Calculated properties

| compound | symmetry | case | theory | remark | equilibrium activation energy of diffusion by Ir vacancies, from its most stable site (Ir-rich) [eV] | equilibrium activation energy of diffusion by Ir vacancies, from its most stable site (O-rich) [eV] |
|---|---|---|---|---|---|---|
| iridium dioxide | P4<sub>2</sub>/mnm | Bi impurity, Δμ<sub>i</sub> ≤ 0 and vacancy E<sub>f</sub> ≥ 0 as the only bounds on the rich limits, no limits from other compounds | PBEsol on r²SCAN geometries | the same calculation in r2SCAN missed its lab check | 7.18 | 4.52 |